Computed values

IrTeI in C2/m; vdW-DF3-opt2; magnetization M: 0.00 μB per atom